First-principles data

Crystal	Space group	Case	Functional	γ_surf [J/m²]
Ca1 N2 Zn2	P-3m1	(10-11) surface plane	r2SCAN	0.94
Bi2 O6 S1	C2/c	(110) surface plane	r²SCAN+rVV10	0.64
Mn3Se2S4	P21/c	(302) surface	r2SCAN	0.55
MnFe3Al	P21/c	(22-1) surface	r2SCAN	2.09